DFT results

bixbyite In2O3 (space group Ia-3), Cd dopant on an In site, charge +1, spin 1, on the In site with 6 O at a mean 2.19 Å, about C2 symmetry, nucleus: In with 6 O at 2.12 to 2.29 Å, 2.29 Å from the atom with the most spin, mean of 2 alike by HSE06 (remark: a lower, rearranged state exists; the isotropic part lacks core polarization) => principal ¹¹⁵In hyperfine value (smallest in size) -28.9 MHz, principal ¹¹⁵In hyperfine value (middle in size) -29.8 MHz, principal ¹¹⁵In hyperfine value (largest in size) -31.8 MHz
zincblende InP (space group F-43m), defect pair of a C dopant on a P site and a C dopant on a P site, charge +1, spin 1/2, about Cs symmetry, nucleus: In with 3 P at 2.56 to 2.63 Å and 1 In at 3.08 Å, 4.02 Å from the atom with the most spin by HSE06 (remark: this charge is never the stable one; the isotropic part lacks core polarization) => principal ¹¹⁵In hyperfine value (smallest in size) 432 MHz, principal ¹¹⁵In hyperfine value (middle in size) 436 MHz, principal ¹¹⁵In hyperfine value (largest in size) 512 MHz